Simulation summary

According to r2SCAN meta-GGA, a substitutional Rh impurity at the Te site (Rh_{Te}) in paratellurite (tellurium dioxide) has a nearest-neighbor Rh-O distance (charge state +4) of 1.77 Å, a Δr(Rh) from the lattice site, q = +4 of 0.87 Å, a nearest-neighbor Rh-O distance (charge state +3) of 1.76 Å, a Δr(Rh) from the lattice site, q = +3 of 0.83 Å, a nearest-neighbor Rh-O distance (charge state +1) of 1.78 Å and a Δr(Rh) from the lattice site, q = +1 of 0.34 Å.